Simulation summary

According to r2SCAN+U, CaMn2(P2O7)2 in P1 has an effective electron mass at 5° to the a direction of 3.9 m_0 and an electron effective mass m_e* at 9° from c of 45 m_0. At the r2SCAN+rVV10 level, Tl2PdI2Cl4 in C2/m shows an electron mass in a direction 6° away from the perpendicular to the b–c plane of 0.067 m_0, an electron effective mass m_e* at 6° from c of 2.6 m_0 and a m_e*[010] of 5.8 m_0. At the r2SCAN+rVV10 level, monoclinic Ce1 Cu2 Se4 Tl2 in C2/m shows a m_e*[010] of 10 m_0. According to r2SCAN+rVV10, monoclinic Er1 Na3 Sb2 Te6 in C2/m has a m_e* along a of 0.27 m_0, a m_e*[010] of 0.42 m_0 and an electron effective mass perpendicular to the ab plane of 0.96 m_0. At the DFT (r2SCAN) level, orthorhombic Ca1 N4 Sr2 W1 in Pmn2_1 shows an electron effective mass m_e* along the c direction of 0.87 m_0, a m_e* along a of 1.4 m_0 and a m_e*[010] of 3.9 m_0. At the r2SCAN+rVV10 level, C11H11NO2 in P21/m shows a m_e*[010] of 2.8 m_0 and an effective electron mass at 2° to the a direction of 3.8 m_0. According to DFT (r2SCAN), rhombohedral Br1 Li3 S3 Te1 in R3m has an electron effective mass in the ab plane of 0.44 m_0 and an electron effective mass m_e* along the c direction of 0.65 m_0. According to r2SCAN+rVV10, C12H10MnN2O6 in C2/c has a m_e* along [101] of 23 m_0. According to r2SCAN+rVV10, tetragonal Ag2 Mn1 Sn1 Te4 in I-42m has an electron effective mass in the ab plane of 0.15 m_0 and an electron effective mass m_e* along the c direction of 0.19 m_0. At the DFT (r2SCAN) level, KPaO2S in P4mm shows an electron effective mass in the ab plane of 9.7 m_0 and an electron effective mass m_e* along the c direction of 14 m_0. According to r2SCAN+rVV10, tetragonal Mg1 Rb2 S4 Ti1 in I-4 has an electron effective mass in the ab plane of 1.6 m_0 and an electron effective mass m_e* along the c direction of 5.6 m_0. At the r2SCAN+rVV10 level, triclinic C16H18N4O4 in P-1 shows an effective electron mass at 7° to the a direction of 1.3 m_0 and an effective electron mass at 13° to the b* axis of 5.5 m_0. According to r2SCAN+rVV10, rhombohedral ordered MgTe0.25Se0.75 in R3m has an electron effective mass in the ab plane of 0.22 m_0 and an electron effective mass m_e* along the c direction of 0.22 m_0. According to r2SCAN+rVV10, triclinic C12H8CoN8 in P-1 has an electron effective mass m_e* at 17° from c of 35 m_0. At the r2SCAN+rVV10 level, monoclinic C4H8Cd3N6O10S2 in P2_1/c shows an electron effective mass m_e* at 6° from c of 0.49 m_0, a m_e*[010] of 0.72 m_0 and an electron mass in a direction 6° away from the perpendicular to the b–c plane of 0.74 m_0. According to r2SCAN+rVV10, monoclinic Cr1 Li1 P2 Se6 in C2 has an electron effective mass along a direction 13° from the reciprocal axis c* of 1.6 m_0, a m_e*[010] of 3.5 m_0 and an effective electron mass at 13° to the a direction of 4.3 m_0. At the DFT (r2SCAN) level, YBO3 in Ama2 shows a m_e*[010] of 0.44 m_0, an electron effective mass m_e* along the c direction of 0.67 m_0 and a m_e* along a of 0.88 m_0. At the DFT (r2SCAN) level, Pr5Ta2O12 in C2/m shows a m_e*[010] of 2.5 m_0 and an electron effective mass m_e* along the c direction of 3.4 m_0. According to DFT (r2SCAN), monoclinic Cr1 Li4 O5 in C2/c has an effective electron mass at 18° to the [10−1] direction of 3.8 m_0 and an effective electron mass m*_e (⊥ to that direction) of 17 m_0. At the r2SCAN+rVV10 level, trigonal Ba1 Bi1 Mg2 Sb1 in P3m1 shows an electron effective mass in the ab plane of 0.25 m_0 and an electron effective mass m_e* along the c direction of 1.8 m_0. At the r2SCAN+U level, La4Co3MnO12 in P-1 shows an electron effective mass m_e* at 4° from c of 1.1 m_0, a m_e*[010] of 1.5 m_0 and an electron mass in a direction 4° away from the perpendicular to the b–c plane of 5.1 m_0. At the r2SCAN+rVV10 level, monoclinic ordered Rb0.5Li1.5NpS3 in C2/m shows a m_e*[010] of 4.8 m_0 and a m_e* along a of 16 m_0. According to r2SCAN+rVV10, orthorhombic Br3 F1 K2 Mg1 in Immm has a m_e*[010] of 0.32 m_0, an electron effective mass m_e* along the c direction of 0.33 m_0 and a m_e* along a of 0.47 m_0. According to DFT (r2SCAN), RbK(OH)Cl in P21/m has an electron mass in a direction 6° away from the perpendicular to the b–c plane of 0.43 m_0 and an effective electron mass m*_e (⊥ to that direction) of 0.47 m_0.